transition-state theory on r2SCAN+rVV10 run on a-Al2O3 (7.2 OH/nm²), reaction [C2H3O2]* + MoO2(acac)2 → acac* + [C2H3O2]MoO2(acac)* (MoO2(acac)2 = bis(acetylacetonato)dioxomolybdenum) at a full inhibitor layer of acetic acid (bound by AcOH + OH* → C2H3O2* + H2O; 5.4 per nm²), less one molecule per cell,, surface cell area 1.11 nm², p = 10 Pa (remark: not checked against measurements; from a constrained structure, not a true saddle; one patch of a glass that a learned potential made; the reference layer relaxed to a lower form; the slab has a lower form; with estimated vibrations) finished: log10 of the prefactor of the reaction from the adsorbed state in s⁻¹ at 250 °C = 10.2, base-10 logarithm of the unimolecular rate constant from the adsorbed state in s⁻¹ at 250 °C = -13.1
transition-state theory on r2SCAN+rVV10 run on pristine W(110), reaction [C6H13S]* + HfCl4 → Cl* + [C6H13S]HfCl3 at a full inhibitor layer of hexanethiol (bound by HexSH → C6H13S* + ½ H2; 6.1 per nm²), surface cell area 1.48 nm², p = 10 Pa (remark: not checked against measurements; a higher saddle may lie on the way; an unconfirmed saddle; with estimated vibrations) finished: log10 of the prefactor of the reaction from the adsorbed state in s⁻¹ at 250 °C = 11.3
transition-state theory on r2SCAN+rVV10 run on pristine Ru(0001), reaction [C8H18O3P]H* + Hf(NMe2)4 → [C8H18O3P]Hf(NMe2)3* + HNMe2 (Hf(NMe2)4 = tetrakis(dimethylamido)hafnium) at a full inhibitor layer of octylphosphonic acid (bound by OctPO3H2 → PC8H18O3* + ½ H2; 5.7 per nm²), surface cell area 1.57 nm², p = 10 Pa (remark: not checked against measurements; a lower path may exist; an inhibitor lifts off the surface, over an unknown barrier; from a constrained structure, not a true saddle; with estimated vibrations) finished: log10 of the prefactor of the reaction from the adsorbed state in s⁻¹ at 250 °C = 8.6, base-10 logarithm of the unimolecular rate constant from the adsorbed state in s⁻¹ at 250 °C = -77.4
transition-state theory on r2SCAN+rVV10 run on a-HfO2 (6.7 OH/nm²), reaction Si2H6 → SiH3* + SiH3*, surface cell area 1.19 nm², p = 10 Pa (remark: this method missed its lab check on sticking probabilities; one patch of a glass that a learned potential made; other bonds change too; with estimated vibrations) finished: log10 of the prefactor of the reaction from the adsorbed state in s⁻¹ at 250 °C = 10.7, base-10 logarithm of the unimolecular rate constant from the adsorbed state in s⁻¹ at 250 °C = 3.8
transition-state theory on r2SCAN+rVV10 run on clean (100)-oriented TiN surface, reaction [C6H6N]* + Ru(acac)2(CO)2 → [C6H6N]Ru(acac)2(CO)* + CO (Ru(acac)2(CO)2 = bis(acetylacetonato)dicarbonylruthenium) at a full inhibitor layer of aniline (bound by aniline → C6H6N* + ½ H2; 4.5 per nm²), surface cell area 1.78 nm², p = 10 Pa (remark: not checked against measurements; from a constrained structure, not a true saddle; with estimated vibrations) finished: log10 of the prefactor of the reaction from the adsorbed state in s⁻¹ at 250 °C = 9.7, base-10 logarithm of the unimolecular rate constant from the adsorbed state in s⁻¹ at 250 °C = -47.0
transition-state theory on r2SCAN+rVV10 run on non-crystalline RuO2 skin on Ru(0001) carrying 3.8 OH groups per nm² (native oxide of ruthenium, modelled), reaction [C2H3O2]* + Ru(EtCp)2 → EtCp* + [C2H3O2]Ru(EtCp)* (Ru(EtCp)2 = bis(ethylcyclopentadienyl)ruthenium) at a full inhibitor layer of acetic acid (bound by AcOH + OH* → C2H3O2* + H2O; 3.8 per nm²), less one molecule per cell,, surface cell area 1.57 nm², p = 10 Pa (remark: not checked against measurements; from a constrained structure, not a true saddle; one patch of a glass that a learned potential made; the reference layer relaxed to a lower form; with estimated vibrations) finished: log10 of the prefactor of the reaction from the adsorbed state in s⁻¹ at 250 °C = 13.5, base-10 logarithm of the unimolecular rate constant from the adsorbed state in s⁻¹ at 250 °C = -8.3
transition-state theory on r2SCAN+rVV10 run on amorphous MoO3 with 4.1 OH per nm² (a model of molybdenum's native oxide), carrying the product of Ru(PhEt)(Et-chd) → Ru(PhEt)* + Et-chd, reaction Ru(PhEt)* + H2 → RuH(PhEt)* + H* (with that H on an atom that held the fragment), surface cell area 1.46 nm², p = 10 Pa (remark: not checked against measurements; a lower path may exist; a structure isn't fully relaxed; from a constrained structure, not a true saddle; includes a rearrangement of the surface; its electronic state is in doubt; one patch of a glass that a learned potential made; the precursor's own reaction is doubtful; with estimated vibrations) finished: log10 of the prefactor of the reaction from the adsorbed state in s⁻¹ at 250 °C = 15.0, base-10 logarithm of the unimolecular rate constant from the adsorbed state in s⁻¹ at 250 °C = 5.5
transition-state theory on r2SCAN+rVV10 run on pristine Cu(111), reaction Ru(PhEt)(Et-chd) → Ru(PhEt)* + Et-chd* (Ru(PhEt)(Et-chd) = (1-ethyl-1,4-cyclohexadiene)(ethylbenzene)ruthenium) at a full inhibitor layer of acetylacetone (enol) (bound by Hacac → C5H7O2* + ½ H2; 2.7 per nm²), surface cell area 1.48 nm², p = 10 Pa (remark: not checked against measurements; a spectator ligand has slipped on or left its metal; an unconfirmed saddle; the inhibitors move aside, over an unknown barrier; with estimated vibrations) finished: log10 of the prefactor of the reaction from the adsorbed state in s⁻¹ at 250 °C = 15.9, base-10 logarithm of the unimolecular rate constant from the adsorbed state in s⁻¹ at 250 °C = -7.4